Computed values

Zn6P3I2Br [P31m] by r2SCAN => excess enthalpy over a mechanical mixture of P3m1 Zn2PI and P3m1 Zn2PBr -2.947 meV/atom